DFT results

isolated neutral Al–Hf atom pair, best candidate found for the electronic ground state
functional: scalar-relativistic r2SCAN
energy of the highest occupied orbital at an internuclear distance of 2 Å: -4.04 eV
energy of the highest occupied orbital at an internuclear distance of 2.2 Å: -4.21 eV
energy of the highest occupied orbital at an internuclear distance of 2.4 Å: -4.15 eV

an isolated pair of neutral B and W atoms, lowest electronic state found
functional: scalar-relativistic r2SCAN
energy of the highest occupied orbital at an internuclear distance of 0.45 Å: -3.86 eV
energy of the highest occupied orbital at an internuclear distance of 0.5 Å: -3.41 eV
energy of the highest occupied orbital at an internuclear distance of 0.6 Å: -2.87 eV
energy of the highest occupied orbital at an internuclear distance of 0.7 Å: -2.63 eV
energy of the highest occupied orbital at an internuclear distance of 0.8 Å: -3.84 eV
energy of the highest occupied orbital at an internuclear distance of 0.9 Å: -4.06 eV